PET-MAD-S 1.6 (machine-learned potential) predicts that Cu incorporated on the Au sublattice (site 1 of 2) in BaLaAu₄ (I-4m2) (1-in-20 replacement) has an energy of substitution of 0.74 eV.